Computed values

Crystal & Space group & Method & DOS at E$_F$ with SOC [per eV per atom] \\
\hline
B1 In1 Pt4 & C2/c & r2SCAN & 0.37 \\